{"compound": "beryllium mercury zinc telluride (Be₂HgZnTe₄)", "space_group": "P3m1", "system": "(112̄0)-oriented surface, t_film = 8.3 Å", "method": "HSE06", "mean nearest-neighbour distance [Å]": 2.497, "z_max − z_min of the slab's atomic positions [Å]": 7.581, "shortest interatomic distance [Å]": 2.346}
{"compound": "hafnium zirconium chromium nitride (HfZr₂Cr₂N₅)", "space_group": "C2/m", "system": "(010)-oriented surface, t_film = 8.9 Å", "method": "PBEsol", "mean nearest-neighbour distance [Å]": 2.111, "z_max − z_min of the slab's atomic positions [Å]": 6.714, "shortest interatomic distance [Å]": 2.080}
{"compound": "tantalum selenide (TaSe₂)", "space_group": "R3̄m", "system": "2D sheet, number of layers: 4", "method": "r2SCAN+D3(BJ)", "mean nearest-neighbour distance [Å]": 2.591, "vertical height h between the lowest and highest atoms [Å]": 22.50, "mean interlayer distance [Å]": 6.411}
{"compound": "Zr-Ta-Zn compound Zr₅TaZn₄", "space_group": "P4/mmm", "system": "(110)-oriented surface, t_film = 4.7 Å", "method": "r²SCAN", "mean nearest-neighbour distance [Å]": 2.811, "z_max − z_min of the slab's atomic positions [Å]": 2.736, "shortest interatomic distance [Å]": 2.799}
{"compound": "NiPt", "space_group": "P3m1", "system": "(11-20) surface, 6.7 Å film", "method": "PBEsol", "mean nearest-neighbour distance [Å]": 2.454, "z_max − z_min of the slab's atomic positions [Å]": 5.305, "shortest interatomic distance [Å]": 2.330}
{"compound": "Nb₄SiBi₂", "space_group": "I4/mcm", "system": "(101)-oriented surface, t_film = 11.1 Å", "method": "r²SCAN", "mean nearest-neighbour distance [Å]": 2.656, "z_max − z_min of the slab's atomic positions [Å]": 10.19, "shortest interatomic distance [Å]": 2.482}
{"compound": "indium aluminum oxide (InAlO₃)", "space_group": "R3c", "system": "(112̄0)-oriented surface, t_film = 5.1 Å", "method": "HSE06", "mean nearest-neighbour distance [Å]": 1.903, "z_max − z_min of the slab's atomic positions [Å]": 4.295, "shortest interatomic distance [Å]": 1.823}
{"compound": "ScS", "space_group": "P63/mmc", "system": "(10-10) surface, 12.3 Å film", "method": "r²SCAN", "mean nearest-neighbour distance [Å]": 2.591, "z_max − z_min of the slab's atomic positions [Å]": 11.40, "shortest interatomic distance [Å]": 2.552}
{"compound": "PtCu3Zn", "space_group": "C2/m", "system": "(100) surface, 8.2 Å film", "method": "r²SCAN", "mean nearest-neighbour distance [Å]": 2.513, "z_max − z_min of the slab's atomic positions [Å]": 7.122, "shortest interatomic distance [Å]": 2.457}
{"compound": "ZrAuGa", "system": "(110) film, about 13 Å thick, with Tl for the outermost Ga", "method": "PBEsol", "mean nearest-neighbour distance [Å]": 2.704, "vertical height h between the lowest and highest atoms [Å]": 12.36, "minimum distance d_min from a substitution site to any atom in the rest of the slab [Å]": 2.931}
{"compound": "niobium titanium carbide (Nb₂Ti₃C₅)", "space_group": "C2/m", "system": "(100)-oriented surface, t_film = 17.8 Å", "method": "r²SCAN", "mean nearest-neighbour distance [Å]": 2.112, "z_max − z_min of the slab's atomic positions [Å]": 16.67, "shortest interatomic distance [Å]": 1.997}
{"compound": "CrSi2-type TaGe₂", "system": "(112̄0)-oriented surface, t_film = 9.1 Å", "method": "r²SCAN", "mean nearest-neighbour distance [Å]": 2.615, "z_max − z_min of the slab's atomic positions [Å]": 7.559, "shortest interatomic distance [Å]": 2.576}
{"compound": "Y-Rh-In compound Y₂Rh₂In", "space_group": "Immm", "system": "(010)-oriented surface, t_film = 11.6 Å", "method": "r²SCAN", "mean nearest-neighbour distance [Å]": 2.703, "z_max − z_min of the slab's atomic positions [Å]": 10.75, "shortest interatomic distance [Å]": 2.472}
{"compound": "hafnium oxide (Hf₄O)", "system": "(010) surface slab, t ≈ 14 Å, outermost Hf atoms replaced with Zr", "method": "PBEsol", "mean nearest-neighbour distance [Å]": 2.220, "vertical height h between the lowest and highest atoms [Å]": 12.90, "minimum distance d_min from a substitution site to any atom in the rest of the slab [Å]": 2.105}
{"compound": "Hf-Ti-Cu compound HfTiCu", "system": "(110) surface slab, t ≈ 11 Å, outermost Cu atoms replaced with Pd", "method": "PBEsol", "mean nearest-neighbour distance [Å]": 2.653, "vertical height h between the lowest and highest atoms [Å]": 8.631, "minimum distance d_min from a substitution site to any atom in the rest of the slab [Å]": 2.602}
{"compound": "Pd-Au-Al compound Pd₄Au₃Al", "space_group": "I4/mmm", "system": "(100)-oriented surface, t_film = 8.2 Å", "method": "r²SCAN", "mean nearest-neighbour distance [Å]": 2.648, "z_max − z_min of the slab's atomic positions [Å]": 6.464, "shortest interatomic distance [Å]": 2.556}